Computed values

[HSE06] tetragonal Zr2Sn (#139), neutral native Zr interstitial (Zr_i), 27-site supercell (remark: doubtful: the average over energy may be far from the value at the Fermi level itself, and can even change the other way): density of states within about 0.4 eV of the Fermi level = 0.476 states/eV per atom
[MS-B86bl] rhombohedral Ta2NbWC3 (#160), neutral antisite W on the Ta sublattice (W_Ta) (3-fold site), 28-site supercell: density of states within about 0.4 eV of the Fermi level = 0.369 states/eV per atom
[HSE06] tetragonal Zr2NbCN2 (#139): density of states within about 0.4 eV of the Fermi level = 0.265 states/eV per atom
[HSE03] tetragonal BaAuAl2Ge (#107), substitutional Sb impurity at the Ge site (Sb_Ge), substituted fraction x = 1/5: density of states within about 0.4 eV of the Fermi level = 0.281 states/eV per atom
[optB86b-vdW] orthorhombic Y4AlS3 (#65): density of states within about 0.4 eV of the Fermi level = 0.380 states/eV per atom
[r2SCAN] tetragonal MnRh2In (#123), neutral antisite Mn on the In sublattice (Mn_In), biaxial ε_∥ = -1% on (001), 32 atoms/cell: density of states within about 0.4 eV of the Fermi level = 0.628 states/eV per atom, spin polarisation near the Fermi level = 55.04 %, net spin moment of the cell = 41.32 μB, largest spin moment on one atom = 4.102 μB
[TM] tetragonal Nb2RhCo2 (#127): density of states within about 0.4 eV of the Fermi level = 0.892 states/eV per atom
[rev-vdW-DF2] TaW3S5Se3 (P1), neutral S vacancy (site 2 of 5), 24-atom cell (remark: doubtful: the average over energy may be far from the value at the Fermi level itself, and can even change the other way): density of states within about 0.4 eV of the Fermi level = 0.169 states/eV per atom
[LDA] MnP-type NiSi (#62), neutral vacant Si site (Va_Si), 32-site supercell: density of states within about 0.4 eV of the Fermi level = 0.292 states/eV per atom
[HSE06] A15 Mo3Si (Pm-3n), Zn substituting for Mo, 1 in 24: density of states within about 0.4 eV of the Fermi level = 0.387 states/eV per atom
[PBEsol] orthorhombic Ba2Rh5Ge4 (#69), neutral vacant Ba site (Va_Ba), 33-site supercell: density of states within about 0.4 eV of the Fermi level = 0.387 states/eV per atom
[PBEsol] Ti8CO4 (P-4m2), H substituting for O (site 2 of 3), 1 in 8 (remark: doubtful: the average over energy may be far from the value at the Fermi level itself, and can even change the other way): density of states within about 0.4 eV of the Fermi level = 0.654 states/eV per atom